Computed values

r²SCAN run on Tm3As2S (Immm) finished: density = 8.59 g/cm³, energy above competing phases = -5 meV/atom, states at Fermi level = 0.23 per eV per atom